DFT results

With DFT (r2SCAN), we obtain for Ag2CdGeSe2Te2 (space group No. 5) (uniaxial [010] strain of -1%) a calculated smallest direct gap of 0.258 eV. Calculations on GeSiO4 (space group No. 82) with HSE12 yield a calculated smallest direct gap of 7.388 eV.